According to MACE-MPA-0 (machine-learned potential), MnRu3Sn8 (space group No. 89) has a formation energy of -0.1 eV/atom.